Relaxed structures from a DFT study of Al on Si's site next to interstitial H in HfSiO4 (I41/amd)

They can include metastable forms and reference structures, such as a clean host or a free molecule. Learned potentials proposed many of the starting structures, and made any amorphous part.

A periodic cell (AlHHf30O120Si29, charge +1, net moment 1 μB), relaxed in HSE06:
181
Lattice="9.8859 3.2953 8.9375 3.2953 -9.8859 -8.9375 -3.2953 9.8859 -8.9375" pbc="T T T"
O 0.02 1.186 -15.994
Si 0.004 -0.015 -14.9
O 1.219 -3.309 -14.504
O 1.22 -0.017 -13.829
Hf 3.296 0.013 -13.394
Si 0.006 3.242 -13.446
O 3.307 -2.08 -12.97
O 3.303 2.091 -13.003
O 0.005 2.05 -12.351
O 0 4.472 -12.411
Si 3.307 -3.295 -11.895
Si 3.293 3.299 -11.92
O 2.083 0 -11.508
O 4.507 0.01 -11.497
O -2.059 6.643 -11.47
O 2.088 -3.302 -10.833
O 4.522 -3.293 -10.829
O 2.082 3.279 -10.849
O 4.505 3.304 -10.844
Hf 0 3.264 -10.468
Si 3.3 -6.589 -10.433
Si 3.29 0.003 -10.424
Hf 6.58 3.303 -10.431
O -0.026 5.298 -10.159
O 6.578 -1.2 -10
O -0.003 1.192 -10.018
O 6.584 1.222 -10.009
O 3.315 -7.808 -9.36
O 3.3 -5.38 -9.356
O 3.288 -1.212 -9.351
O 3.283 1.215 -9.348
O 3.272 5.382 -9.347
Hf 3.298 -3.296 -8.935
Si 6.552 0.013 -8.935
Hf 3.288 3.299 -8.937
Hf 9.853 3.299 -8.941
Al 0.127 6.421 -8.924
O 1.215 -3.3 -8.523
O 5.382 -3.291 -8.515
O 1.207 3.321 -8.524
O 5.371 3.295 -8.527
O 7.794 3.297 -8.522
H -1.329 7.846 -7.987
O 5.382 -6.577 -7.868
O 1.201 -0.005 -7.861
O 5.351 0.011 -7.855
O -1.27 6.871 -7.917
O 7.76 0.002 -7.849
O 1.27 6.544 -7.7
Hf 3.3 -6.6 -7.464
Si -0.009 3.304 -7.453
Si 6.594 -3.288 -7.443
Hf 3.275 0.004 -7.449
Si 6.578 3.295 -7.447
Hf 3.312 6.593 -7.404
O 3.298 -4.519 -7.04
O 3.292 -2.085 -7.036
O 3.281 2.085 -7.031
O 9.88 2.059 -7.032
O 3.317 4.511 -7.027
O 6.599 -4.502 -6.369
O 6.589 -2.076 -6.365
O 0.004 2.101 -6.367
O 6.582 2.081 -6.372
O -0.063 4.547 -6.405
O 6.586 4.506 -6.372
O 0.032 8.673 -6.359
Hf 6.594 -6.584 -5.964
Si 3.295 -3.304 -5.973
Si 3.294 3.299 -5.958
Hf 6.605 6.59 -5.967
Hf 6.556 0.006 -5.942
Hf 0.072 6.6 -5.879
O 4.516 -6.634 -5.575
O 8.679 6.54 -5.578
O 2.07 0.004 -5.547
O 4.493 0.002 -5.541
O 8.663 -0.015 -5.535
O 2.114 6.604 -5.46
O 4.534 6.607 -5.528
O 2.079 -3.309 -4.895
O 4.508 -3.307 -4.892
O 8.67 -3.294 -4.883
O 2.075 3.328 -4.887
O 4.502 3.293 -4.876
O 8.675 3.287 -4.891
O 2.084 9.895 -4.871
Hf 6.596 -3.288 -4.475
Si 3.278 -0.005 -4.47
Si 9.903 -0.012 -4.476
Hf -0.008 3.291 -4.466
Hf 6.591 3.299 -4.47
Si 3.347 6.61 -4.429
O 6.568 -5.366 -4.05
O 6.578 -1.213 -4.053
O 0.007 1.216 -4.051
O 6.586 1.211 -4.055
O 6.586 5.38 -4.058
O 6.62 7.812 -4.051
O 0.017 5.38 -4.041
O 9.879 -5.373 -3.394
O 3.28 -1.209 -3.392
O 9.893 -1.221 -3.397
O 3.285 1.226 -3.402
O 9.896 1.2 -3.4
O 3.34 5.392 -3.367
O 3.336 7.821 -3.361
Hf 3.282 -3.369 -3.049
Hf 9.881 -3.297 -2.976
Si 0.002 0.001 -2.978
Si 6.593 -0.001 -2.978
Hf 3.297 3.329 -2.99
Hf 9.885 3.274 -2.981
Si 6.595 6.592 -2.983
Hf 3.296 9.898 -2.969
O 7.777 -3.293 -2.568
O 11.97 -3.299 -2.567
O 1.217 3.299 -2.571
O 5.373 3.289 -2.562
O 7.8 3.288 -2.572
O 5.39 9.873 -2.564
O 5.332 -3.246 -2.518
O 1.217 -0.008 -1.895
O 5.371 0.001 -1.91
O 7.801 -0.006 -1.901
O 5.39 6.606 -1.895
O 7.806 6.571 -1.911
Si 6.582 -3.285 -1.474
Hf 9.89 -0.008 -1.491
Hf 3.306 0.101 -1.534
Si 6.591 3.291 -1.492
Hf 3.308 6.608 -1.47
Si 6.591 9.892 -1.479
O 9.88 -4.507 -1.081
O 3.398 -2.062 -1.122
O 9.878 -2.086 -1.082
O 3.28 2.104 -1.069
O 9.881 2.067 -1.077
O 3.305 4.524 -1.075
O 6.574 -2.077 -0.395
O 6.59 2.079 -0.415
O 6.591 4.504 -0.416
O 6.61 8.684 -0.393
O 6.545 11.104 -0.405
Si 9.888 -3.296 -0.003
Hf 6.607 0.004 0.01
Si 3.3 3.324 0.005
Si 9.879 3.282 -0.003
Hf 6.598 6.579 -0.009
O 2.1 -0.157 0.418
O 4.511 0.021 0.394
O 8.677 -0.003 0.416
O 4.514 6.606 0.421
O 8.669 6.596 0.405
O 8.684 -3.296 1.077
O 11.108 -3.3 1.06
O 4.512 3.303 1.075
O 8.669 3.292 1.077
Si 3.326 -0.004 1.493
Si 9.89 -0.001 1.491
Hf 6.592 3.296 1.49
Hf 6.473 9.856 1.516
O 6.591 -1.204 1.917
O 6.589 1.217 1.907
O 6.592 5.378 1.9
O 6.596 7.802 1.908
O 3.287 1.217 2.546
O 9.888 -1.212 2.568
O 9.884 1.212 2.568
Si 6.591 0.009 2.989
Hf 9.879 3.298 2.976
Si 6.592 6.583 2.982
O 5.377 3.298 3.394
O 7.803 3.303 3.395
O 7.805 0.01 4.062
O 7.8 6.584 4.06
Hf 9.876 0.005 4.464
Si 6.59 3.3 4.469
O 9.883 2.085 4.884
O 6.596 2.09 5.548
O 8.674 3.306 7.036

A periodic cell (AlHHf30O120Si29), relaxed in HSE06:
181
Lattice="9.8859 3.2953 8.9375 3.2953 -9.8859 -8.9375 -3.2953 9.8859 -8.9375" pbc="T T T"
O 0.007 1.196 -15.986
O 1.215 -3.31 -14.497
O 1.216 -0.009 -13.829
Hf 3.296 0.008 -13.398
Si 0.002 3.276 -13.43
O 3.305 -2.081 -12.973
O 3.3 2.083 -12.997
O 0.002 2.068 -12.351
O -0.001 4.497 -12.385
Si 3.304 -3.297 -11.9
Si 3.297 3.295 -11.92
O 2.081 0 -11.508
O 4.506 0.004 -11.499
O -2.095 6.603 -11.503
O 2.087 -3.299 -10.834
O 4.518 -3.297 -10.83
O 2.087 3.284 -10.848
O 4.508 3.3 -10.843
Hf 0.001 3.309 -10.463
Si 3.298 -6.588 -10.429
Si 3.29 0.002 -10.427
Hf 6.582 3.3 -10.43
O -0.01 5.316 -10.116
O 6.577 -1.211 -10.003
O -0.007 1.206 -10.023
O 6.581 1.217 -10.011
O 3.302 -7.803 -9.354
O 3.298 -5.378 -9.352
O 3.287 -1.213 -9.354
O 3.286 1.215 -9.353
O 3.283 5.38 -9.347
Al 0.126 6.576 -8.986
Hf 3.295 -3.295 -8.929
Si 6.556 0.005 -8.94
Hf 3.285 3.302 -8.937
O 1.212 -3.294 -8.522
O 5.38 -3.296 -8.516
O 1.211 3.311 -8.521
O 5.372 3.296 -8.526
O 7.796 3.295 -8.524
H -1.354 7.854 -7.973
O 5.38 -6.592 -7.863
O 1.2 0.001 -7.87
O 5.353 0.006 -7.863
O 7.764 0 -7.853
O -1.267 6.883 -7.884
O 1.255 6.562 -7.711
Hf 3.299 -6.593 -7.454
Hf 3.275 0.006 -7.457
Si -0.009 3.31 -7.456
Si 6.593 -3.291 -7.443
Si 6.582 3.295 -7.449
Hf 3.291 6.59 -7.414
O 3.294 -4.509 -7.035
O 3.29 -2.08 -7.035
O 3.285 2.088 -7.037
O 9.87 2.063 -7.027
O 3.311 4.51 -7.025
O 6.596 -4.506 -6.372
O 6.589 -2.076 -6.371
O 0 2.103 -6.372
O 6.586 2.08 -6.375
O -0.058 4.541 -6.395
O 6.587 4.506 -6.373
O 0.028 8.683 -6.35
Hf 6.592 -6.585 -5.963
Si 3.293 -3.294 -5.958
Si 3.293 3.296 -5.956
Si 9.885 3.287 -5.961
Hf 6.598 6.592 -5.967
Hf 6.559 0.002 -5.946
Hf 0.065 6.601 -5.904
O 4.512 -6.613 -5.565
O 2.068 0.024 -5.566
O 4.495 0.022 -5.559
O 8.676 6.563 -5.567
O 8.664 -0.013 -5.535
O 2.107 6.592 -5.464
O 4.527 6.592 -5.53
O 2.075 -3.295 -4.891
O 4.513 -3.294 -4.893
O 8.671 -3.294 -4.882
O 2.075 3.315 -4.886
O 4.504 3.287 -4.878
O 8.672 3.293 -4.887
O 2.086 9.888 -4.874
Hf 6.585 -3.297 -4.464
Si 3.279 0.017 -4.491
Si 9.9 -0.007 -4.472
Hf -0.005 3.295 -4.469
Hf 6.588 3.297 -4.47
Si 3.339 6.591 -4.43
O 6.593 -5.381 -4.061
O 6.581 -1.21 -4.057
O 0 1.218 -4.056
O 6.593 1.212 -4.061
O 6.587 5.376 -4.056
O 6.598 7.802 -4.058
O 0.012 5.378 -4.043
O 9.881 -5.376 -3.394
O 3.281 -1.206 -3.448
O 9.894 -1.216 -3.393
O 3.283 1.22 -3.406
O 9.893 1.208 -3.399
O 3.334 5.375 -3.364
O 3.33 7.806 -3.364
Hf 3.295 -3.301 -2.979
Hf 9.885 -3.295 -2.977
Si -0.003 0.005 -2.98
Si 6.596 0.003 -2.981
Hf 3.295 3.29 -2.97
Hf 9.883 3.293 -2.98
Si 6.591 6.59 -2.983
Hf 3.298 9.889 -2.974
O 5.395 -3.309 -2.58
O 7.811 -3.29 -2.557
O 11.971 -3.295 -2.566
O 1.213 3.299 -2.567
O 5.377 3.285 -2.562
O 7.8 3.289 -2.57
O 5.372 9.877 -2.554
O 1.203 0.003 -1.895
O 5.385 0.018 -1.91
O 7.809 -0.006 -1.907
O 5.386 6.599 -1.895
O 7.8 6.579 -1.909
Si 6.593 -3.295 -1.487
Hf 3.304 -0.035 -1.531
Hf 9.888 -0.002 -1.489
Si 6.591 3.289 -1.49
Hf 3.304 6.588 -1.472
Si 6.588 9.889 -1.482
O 3.36 -2.042 -1.194
O 9.887 -4.507 -1.077
O 9.889 -2.082 -1.077
O 3.28 2.069 -1.067
O 9.878 2.077 -1.078
O 3.301 4.503 -1.068
O 6.572 -2.083 -0.409
O 6.597 2.079 -0.411
O 6.587 4.503 -0.416
O 6.603 8.684 -0.39
O 6.55 11.103 -0.406
Hf 13.16 -6.584 -0.007
Si 9.887 -3.294 -0.001
Hf 6.593 -0.004 0.001
Si 3.296 3.284 0
Si 9.875 3.296 -0.009
Hf 6.599 6.581 -0.008
O 2.079 -0.129 0.448
O 4.515 0.009 0.412
O 8.673 -0.002 0.413
O 4.512 6.599 0.42
O 8.665 6.596 0.408
O 8.68 -3.293 1.076
O 11.105 -3.298 1.067
O 4.509 3.29 1.076
O 8.667 3.301 1.074
Si 3.32 0.004 1.496
Si 9.885 0.003 1.491
Hf 6.588 3.292 1.49
Hf 6.483 9.858 1.516
O 6.597 -1.21 1.915
O 6.592 1.214 1.909
O 6.589 5.377 1.901
O 6.595 7.801 1.909
O 9.887 -1.21 2.566
O 3.293 1.22 2.558
O 9.88 1.218 2.564
Si 6.595 0.003 2.987
Hf 9.877 3.302 2.971
Si 6.589 6.582 2.983
O 5.378 3.294 3.393
O 7.801 3.301 3.393
O 7.806 0.004 4.063
O 7.801 6.584 4.058
Hf 9.89 0.003 4.473
Si 6.589 3.297 4.469
O 9.881 2.09 4.881
O 6.592 2.085 5.546
O 8.667 3.305 7.031

A periodic cell (AlHHf30O120Si29, charge -2), relaxed in HSE06:
181
Lattice="9.8859 3.2953 8.9375 3.2953 -9.8859 -8.9375 -3.2953 9.8859 -8.9375" pbc="T T T"
O -0.034 1.221 -15.962
Si 0 0.009 -14.888
O 1.208 -3.295 -14.404
O 1.19 0.022 -13.789
Hf 3.295 -0.009 -13.412
Si 0 3.284 -13.423
O 3.296 2.078 -13.005
O 3.296 -2.081 -12.909
O 0.009 4.505 -12.373
O -0.011 2.084 -12.341
Si 3.293 -3.312 -11.888
Hf 0.004 0.023 -11.904
Si 3.3 3.29 -11.925
O 2.076 0.012 -11.481
O 4.521 0.012 -11.48
O -2.109 6.576 -11.53
O 2.077 -3.321 -10.812
O 4.51 -3.321 -10.812
O 2.092 3.287 -10.845
O 4.514 3.282 -10.847
Si 3.287 -6.588 -10.429
Si 3.298 0.002 -10.425
Hf 6.596 3.294 -10.423
Hf 0.003 3.39 -10.437
O 0 5.389 -10.084
O 6.598 -1.214 -10
O -0.009 1.233 -10.013
O 6.599 1.215 -10.008
O 3.265 -7.797 -9.356
O 3.296 -1.215 -9.352
O 3.306 5.372 -9.356
O 3.295 -5.38 -9.349
O 3.299 1.214 -9.345
Hf 3.294 -3.299 -8.927
Si -0.005 0.023 -8.944
Si 6.604 0.001 -8.932
Hf 3.291 3.307 -8.938
Al 0 6.731 -8.906
O 1.208 -3.293 -8.511
O 5.379 -3.299 -8.509
O 1.217 3.314 -8.517
O 5.381 3.293 -8.527
O 7.807 3.293 -8.525
H -0.002 8.323 -8.196
O 5.376 -6.613 -7.877
O 1.211 0.002 -7.874
O 5.38 -0.004 -7.872
O 7.807 0.006 -7.853
O -1.269 6.478 -7.728
O 1.269 6.48 -7.728
Hf 3.293 -6.599 -7.454
Hf 3.296 0.008 -7.462
Si 6.595 3.294 -7.452
Si 6.595 -3.325 -7.437
Si 0.001 3.304 -7.446
Hf 3.244 6.588 -7.411
O 3.293 -4.509 -7.04
O 3.293 -2.079 -7.034
O 3.294 2.089 -7.04
O 9.921 2.093 -7.026
O 3.324 4.504 -7.025
O 6.598 -4.546 -6.378
O 6.599 -2.101 -6.373
O -0.001 2.071 -6.389
O 6.589 2.082 -6.377
O 6.589 4.506 -6.374
O 0 4.468 -6.322
O 0.001 8.68 -6.171
Hf 6.589 -6.697 -5.991
Si 3.293 -3.296 -5.96
Hf 6.602 -0.009 -5.971
Si 3.301 3.294 -5.955
Hf 6.582 6.591 -5.964
Hf 0 6.577 -5.948
O 4.507 -6.618 -5.565
O 2.08 0.041 -5.582
O 4.514 0.04 -5.583
O 8.668 6.59 -5.557
O 8.669 0.009 -5.522
O 2.088 6.59 -5.467
O 4.516 6.597 -5.521
O 2.068 -3.301 -4.907
O 4.518 -3.304 -4.908
O 8.67 -3.308 -4.871
O 2.089 3.296 -4.88
O 4.514 3.293 -4.881
O 8.662 3.286 -4.887
O 2.108 9.909 -4.851
Hf 6.582 -3.323 -4.472
Si 3.297 0.029 -4.512
Hf -0.002 3.296 -4.473
Hf 6.594 3.293 -4.47
Si 9.868 0.008 -4.432
Si 3.314 6.595 -4.435
O 6.6 -5.391 -4.062
O 6.595 -1.217 -4.071
O -0.013 1.215 -4.068
O 6.6 1.212 -4.064
O 6.593 5.377 -4.054
O 6.584 7.8 -4.056
O -0.002 5.361 -4.024
O 3.294 -1.204 -3.502
O 9.876 -5.378 -3.393
O 9.859 -1.212 -3.366
O 3.296 1.229 -3.424
O 9.863 1.219 -3.358
O 3.322 5.379 -3.364
O 3.317 7.806 -3.36
Hf 3.296 -3.286 -2.968
Hf 9.877 -3.293 -2.971
Si 6.596 -0.007 -2.994
Hf 3.296 3.298 -2.972
Si 6.592 6.59 -2.977
Hf 3.297 9.889 -2.972
O 5.404 -3.313 -2.596
O 11.959 -3.294 -2.563
O 1.206 3.296 -2.564
O 5.385 3.302 -2.566
O 7.803 3.306 -2.569
O 7.811 -3.289 -2.549
O 5.371 9.901 -2.55
O 1.208 0.016 -1.937
O 5.377 0.013 -1.937
O 7.797 -0.008 -1.905
O 5.382 6.588 -1.898
O 7.801 6.596 -1.904
Si 6.584 -3.297 -1.486
Hf 3.294 -0.004 -1.531
Hf 9.873 0.006 -1.47
Si 6.596 3.306 -1.49
Hf 3.3 6.59 -1.469
Si 6.596 9.887 -1.483
O 3.296 -2.034 -1.307
O 9.884 -4.509 -1.072
O 9.884 -2.083 -1.065
O 3.298 2.116 -1.13
O 9.877 2.091 -1.063
O 3.297 4.519 -1.057
O 6.545 -2.082 -0.412
O 6.619 2.095 -0.417
O 6.589 4.517 -0.413
O 6.578 8.67 -0.414
O 6.634 11.102 -0.411
Si 9.875 -3.297 0.008
Hf 0.035 0.007 -0.005
Hf 6.552 0.009 -0.007
Si 3.296 3.279 -0.01
Hf 6.598 6.603 0.005
O 8.666 -0.004 0.415
O 2.043 0.179 0.38
O 4.546 0.178 0.381
O 4.509 6.579 0.418
O 8.669 6.609 0.424
O 8.67 -3.295 1.083
O 11.095 -3.293 1.075
O 4.511 3.272 1.064
O 8.672 3.308 1.078
Si 3.295 -0.217 1.414
Si 9.874 0.001 1.493
Hf 6.59 3.291 1.487
Hf 6.643 9.882 1.53
O 6.559 -1.199 1.912
O 6.626 1.226 1.918
O 6.59 5.37 1.911
O 6.561 7.791 1.918
O 3.296 1.121 2.528
O 9.878 -1.213 2.566
O 9.877 1.217 2.561
Si 6.593 0.011 2.988
Hf 9.883 3.299 2.966
Si 6.582 6.58 2.988
O 5.377 3.277 3.389
O 7.801 3.306 3.396
O 7.814 -0.009 4.058
O 7.794 6.585 4.063
Hf 9.891 -0.001 4.475
Si 6.586 3.295 4.468
O 9.88 2.087 4.867
O 6.601 2.087 5.548
Si 9.876 3.297 5.944
O 8.669 3.294 7.024

A periodic cell (AlHHf30O120Si29, charge +1, net moment 1 μB), relaxed in DD-r2SCAN (26.9% exact exchange):
181
Lattice="9.8282 3.2761 8.9057 3.2761 -9.8282 -8.9057 -3.2761 9.8282 -8.9057" pbc="T T T"
O 0.019 1.179 -15.933
O 1.213 -3.291 -14.447
O 1.214 -0.018 -13.784
Si 0.006 3.22 -13.399
Hf 3.277 0.012 -13.347
O 3.284 2.075 -12.952
O 3.286 -2.067 -12.921
O 0.001 4.445 -12.372
O 0.005 2.034 -12.31
Si 3.287 -3.277 -11.854
Si 3.275 3.278 -11.878
O 2.069 -0.001 -11.463
O 4.482 0.009 -11.452
O -2.042 6.607 -11.424
O 2.074 -3.284 -10.799
O 4.497 -3.275 -10.796
O 2.068 3.258 -10.815
O 4.48 3.283 -10.809
Si 3.281 -6.551 -10.396
Si 3.271 0.002 -10.387
Hf 0 3.241 -10.432
Hf 6.542 3.282 -10.394
O -0.026 5.265 -10.123
O 6.539 -1.195 -9.96
O -0.002 1.185 -9.977
O 6.546 1.216 -9.969
O 3.296 -7.765 -9.331
O 3.281 -5.348 -9.327
O 3.269 -1.208 -9.322
O 3.263 1.209 -9.318
O 3.252 5.348 -9.319
Hf 3.279 -3.277 -8.904
Si 6.513 0.012 -8.903
Hf 3.269 3.279 -8.905
Hf 9.797 3.279 -8.909
Al 0.122 6.367 -8.885
O 1.209 -3.282 -8.489
O 5.348 -3.272 -8.481
O 1.201 3.301 -8.49
O 5.338 3.274 -8.493
O 7.751 3.275 -8.487
H -1.325 7.791 -7.953
O -1.266 6.823 -7.889
O 5.349 -6.538 -7.844
O 1.196 -0.007 -7.836
O 5.317 0.01 -7.83
O 7.716 0.001 -7.825
O 1.262 6.505 -7.675
Hf 3.281 -6.563 -7.438
Si 6.555 -3.269 -7.416
Hf 3.256 0.002 -7.421
Si -0.009 3.281 -7.427
Si 6.54 3.274 -7.42
Hf 3.293 6.553 -7.379
O 3.278 -4.496 -7.011
O 3.272 -2.073 -7.008
O 9.826 2.044 -7.003
O 3.261 2.069 -7.001
O 3.299 4.485 -6.999
O 6.56 -4.478 -6.351
O 6.543 2.066 -6.352
O -0.065 4.52 -6.388
O 6.546 4.48 -6.353
O 6.55 -2.063 -6.346
O 0.004 2.085 -6.348
O 0.027 8.62 -6.344
Si 3.275 -3.286 -5.953
Hf 6.556 -6.546 -5.942
Hf 6.518 0.004 -5.92
Si 3.274 3.278 -5.937
Si 9.832 3.26 -5.941
Hf 6.566 6.55 -5.946
Hf 0.069 6.56 -5.858
O 4.491 -6.598 -5.551
O 8.627 6.499 -5.554
O 2.056 -0.001 -5.521
O 4.468 -0.002 -5.515
O 8.611 -0.016 -5.512
O 4.509 6.568 -5.506
O 2.099 6.565 -5.437
O 2.066 -3.291 -4.882
O 4.483 -3.289 -4.881
O 8.618 -3.277 -4.87
O 2.061 3.309 -4.874
O 4.477 3.273 -4.862
O 8.622 3.265 -4.878
O 2.07 9.835 -4.859
Hf 6.556 -3.271 -4.456
Si 3.259 -0.01 -4.451
Si 9.844 -0.014 -4.46
Hf -0.008 3.271 -4.45
Hf 6.552 3.278 -4.454
Si 3.327 6.571 -4.414
O 6.531 -5.336 -4.033
O 6.541 -1.209 -4.034
O 0.008 1.209 -4.032
O 6.546 1.204 -4.035
O 0.016 5.346 -4.023
O 6.546 5.345 -4.04
O 6.582 7.766 -4.032
O 9.822 -5.342 -3.385
O 3.263 -1.208 -3.378
O 9.835 -1.217 -3.388
O 3.264 1.219 -3.392
O 9.837 1.193 -3.392
O 3.321 5.359 -3.36
O 3.317 7.777 -3.353
Hf 3.266 -3.352 -3.042
Hf 9.823 -3.279 -2.965
Si 0.002 -0.001 -2.967
Si 6.553 -0.002 -2.967
Hf 3.277 3.311 -2.98
Hf 9.827 3.252 -2.97
Si 6.557 6.552 -2.972
Hf 3.278 9.84 -2.958
O 7.737 -3.275 -2.554
O 11.899 -3.281 -2.554
O 1.212 3.279 -2.558
O 7.756 3.268 -2.559
O 5.358 9.814 -2.55
O 5.304 -3.232 -2.514
O 5.34 3.268 -2.549
O 1.213 -0.011 -1.893
O 5.336 -0.002 -1.906
O 7.756 -0.008 -1.897
O 7.762 6.53 -1.909
O 5.357 6.567 -1.893
Si 6.542 -3.269 -1.472
Hf 9.831 -0.01 -1.486
Hf 3.285 0.109 -1.525
Si 6.552 3.27 -1.487
Hf 3.289 6.57 -1.466
Si 6.555 9.833 -1.474
O 9.823 -4.484 -1.073
O 9.822 -2.074 -1.074
O 3.374 -2.047 -1.096
O 3.26 2.095 -1.062
O 9.824 2.052 -1.069
O 3.286 4.502 -1.067
O 6.529 -2.066 -0.4
O 6.551 2.064 -0.418
O 6.552 4.478 -0.419
O 6.573 8.63 -0.396
O 6.51 11.039 -0.407
Si 9.83 -3.278 -0.004
Hf 6.567 0.002 0.01
Si 3.281 3.309 0.005
Si 9.821 3.26 -0.002
Hf 6.559 6.539 -0.009
O 2.084 -0.146 0.419
O 4.485 0.024 0.396
O 8.624 -0.005 0.418
O 4.49 6.568 0.424
O 8.617 6.555 0.407
O 8.631 -3.277 1.068
O 11.044 -3.282 1.052
O 4.488 3.284 1.067
O 8.617 3.272 1.069
Si 3.304 -0.002 1.487
Si 9.832 -0.003 1.486
Hf 6.554 3.275 1.485
Hf 6.435 9.797 1.511
O 6.552 -1.2 1.913
O 6.551 1.21 1.905
O 6.553 5.344 1.897
O 6.559 7.756 1.906
O 3.269 1.211 2.535
O 9.831 -1.208 2.555
O 9.826 1.205 2.555
Si 6.552 0.008 2.978
Hf 9.822 3.277 2.966
Si 6.553 6.543 2.972
O 5.345 3.277 3.386
O 7.759 3.282 3.387
O 7.761 0.008 4.044
O 7.757 6.543 4.041
Hf 9.819 0.004 4.449
Si 6.552 3.279 4.453
O 9.824 2.07 4.87
O 6.558 2.074 5.524
O 8.623 3.285 7.008

A periodic cell (AlHHf30O120Si29), relaxed in DD-r2SCAN (26.9% exact exchange):
181
Lattice="9.8282 3.2761 8.9057 3.2761 -9.8282 -8.9057 -3.2761 9.8282 -8.9057" pbc="T T T"
O 0.007 1.19 -15.925
O 1.21 -3.291 -14.44
O 1.211 -0.009 -13.783
Hf 3.277 0.007 -13.351
Si 0.003 3.256 -13.381
O 3.285 -2.067 -12.923
O 3.281 2.068 -12.946
O 0.003 2.053 -12.31
O -0.001 4.472 -12.344
Si 3.285 -3.278 -11.858
Si 3.279 3.275 -11.877
O 2.068 -0.001 -11.462
O 4.482 0.004 -11.453
O -2.081 6.564 -11.458
O 2.074 -3.28 -10.799
O 4.494 -3.279 -10.796
O 2.074 3.264 -10.812
O 4.484 3.28 -10.808
Si 3.279 -6.549 -10.391
Si 3.271 0.001 -10.39
Hf 0.001 3.286 -10.424
Hf 6.544 3.28 -10.392
O -0.011 5.283 -10.074
O 6.539 -1.206 -9.963
O -0.006 1.199 -9.983
O 6.543 1.211 -9.971
O 3.284 -7.759 -9.325
O 3.279 -5.345 -9.322
O 3.269 -1.208 -9.325
O 3.267 1.209 -9.323
O 3.265 5.346 -9.317
Al 0.125 6.535 -8.952
Hf 3.277 -3.276 -8.897
Si 6.518 0.004 -8.908
Hf 3.267 3.282 -8.904
O 1.207 -3.275 -8.487
O 5.347 -3.277 -8.482
O 1.206 3.291 -8.486
O 5.34 3.275 -8.492
O 7.753 3.275 -8.489
O -1.261 6.837 -7.856
H -1.349 7.802 -7.946
O 5.347 -6.553 -7.839
O 1.195 0 -7.845
O 5.32 0.005 -7.838
O 7.72 -0.001 -7.829
O 1.249 6.523 -7.686
Hf 3.28 -6.555 -7.427
Si 6.555 -3.273 -7.416
Hf 3.257 0.005 -7.429
Si -0.008 3.289 -7.429
Si 6.544 3.275 -7.422
Hf 3.274 6.551 -7.387
O 3.276 -4.485 -7.005
O 3.272 -2.067 -7.005
O 9.815 2.049 -6.998
O 3.266 2.073 -7.007
O 3.293 4.484 -6.996
O 6.558 -4.482 -6.352
O 6.552 -2.063 -6.352
O 0.001 2.087 -6.352
O 6.548 2.066 -6.356
O -0.059 4.515 -6.376
O 6.549 4.481 -6.353
O 0.026 8.631 -6.333
Hf 6.554 -6.547 -5.941
Si 3.274 -3.276 -5.936
Hf 6.522 0.001 -5.925
Si 3.275 3.276 -5.934
Si 9.828 3.267 -5.939
Hf 0.064 6.561 -5.884
Hf 6.56 6.553 -5.945
O 4.487 -6.575 -5.54
O 2.055 0.022 -5.541
O 4.471 0.02 -5.534
O 8.613 -0.014 -5.512
O 8.624 6.524 -5.543
O 4.503 6.553 -5.506
O 2.093 6.553 -5.441
O 2.062 -3.277 -4.877
O 4.489 -3.276 -4.879
O 8.619 -3.276 -4.868
O 2.061 3.296 -4.873
O 4.48 3.266 -4.864
O 8.62 3.273 -4.874
O 2.072 9.829 -4.861
Si 3.26 0.015 -4.473
Si 9.843 -0.007 -4.456
Hf -0.005 3.275 -4.453
Hf 6.55 3.277 -4.453
Hf 6.547 -3.278 -4.447
Si 3.32 6.552 -4.414
O 6.555 -5.349 -4.042
O 6.543 -1.205 -4.038
O 0.001 1.212 -4.037
O 6.556 1.206 -4.042
O 0.012 5.345 -4.024
O 6.548 5.342 -4.037
O 6.56 7.758 -4.039
O 9.824 -5.344 -3.385
O 3.263 -1.202 -3.437
O 9.837 -1.211 -3.385
O 3.264 1.214 -3.397
O 9.836 1.202 -3.391
O 3.316 5.341 -3.356
O 3.311 7.762 -3.355
Hf 3.276 -3.282 -2.966
Hf 9.828 -3.277 -2.966
Si -0.002 0.004 -2.969
Si 6.558 0.002 -2.969
Hf 3.276 3.271 -2.959
Hf 9.826 3.273 -2.969
Si 6.553 6.551 -2.972
Hf 3.278 9.83 -2.963
O 5.363 -3.29 -2.566
O 11.899 -3.276 -2.552
O 1.208 3.279 -2.554
O 7.757 3.27 -2.556
O 7.768 -3.271 -2.544
O 5.344 3.265 -2.549
O 5.339 9.819 -2.54
O 1.198 0.003 -1.892
O 5.353 0.018 -1.906
O 7.766 -0.007 -1.903
O 7.757 6.539 -1.906
O 5.353 6.56 -1.892
Si 6.555 -3.277 -1.481
Hf 3.285 -0.033 -1.523
Hf 9.831 -0.003 -1.484
Si 6.553 3.269 -1.484
Hf 3.285 6.549 -1.467
Si 6.55 9.831 -1.476
O 3.338 -2.029 -1.182
O 9.83 -4.484 -1.069
O 9.833 -2.069 -1.069
O 3.261 2.055 -1.059
O 9.821 2.062 -1.07
O 3.282 4.478 -1.059
O 6.534 -2.07 -0.411
O 6.56 2.065 -0.413
O 6.548 4.478 -0.418
O 6.565 8.631 -0.392
O 6.514 11.039 -0.408
Hf 13.085 -6.546 -0.007
Si 9.83 -3.276 -0.001
Hf 6.555 -0.004 0.001
Si 3.278 3.265 0
Si 9.818 3.275 -0.008
Hf 6.56 6.541 -0.008
O 2.066 -0.123 0.45
O 4.49 0.01 0.415
O 8.622 -0.003 0.416
O 4.488 6.56 0.423
O 8.614 6.553 0.411
O 8.628 -3.275 1.069
O 11.042 -3.279 1.059
O 4.485 3.27 1.069
O 8.615 3.281 1.067
Si 3.301 0.005 1.491
Si 9.828 0.002 1.486
Hf 6.55 3.272 1.485
Hf 6.447 9.799 1.511
O 6.559 -1.205 1.912
O 6.555 1.208 1.906
O 6.55 5.342 1.899
O 6.558 7.755 1.907
O 3.274 1.215 2.546
O 9.83 -1.206 2.553
O 9.823 1.212 2.551
Si 6.557 0.003 2.976
Hf 9.82 3.282 2.962
Si 6.551 6.542 2.973
O 5.346 3.274 3.385
O 7.758 3.282 3.386
O 7.762 0.004 4.046
O 7.757 6.544 4.04
Hf 9.833 0.002 4.458
Si 6.551 3.277 4.454
O 9.824 2.075 4.868
O 6.554 2.071 5.523
O 8.615 3.285 7.003
